Computed values

Within HSE, BaCa2SrTaNbO9 (P3m1) (remark: doubtful: it includes the strain energy of another functional's geometry) is found to have an energy of mixing from Ba3SrTaNbO9 and Ca3SrTaNbO9 in the P3m1 structure of 6.122 meV/atom.